| compound | space group | theory | energy of formation [eV per atom] |
|---|---|---|---|
| FeMn₂S₃ | #139 | r2SCAN | -0.8 |